formula, system, functional, remark, X-ray absorption onset E_onset at the O K edge (0.25 Mb criterion) [eV], centre of gravity of the oxygen K-edge X-ray absorption spectrum over 528–548 eV [eV], oxygen K-shell absorption peak energy Ep (only peak) [eV]
InGaZnO4 (amorphous), "mean spectrum of 8 random O atoms, quenched structure 6, no defects, broadening of 1 eV, energy axis shifted so the ZnO peak matches experiment", r2SCAN with a full core hole, such values missed their lab check; a learned potential made the glass, 532.19, 538.57, 535.0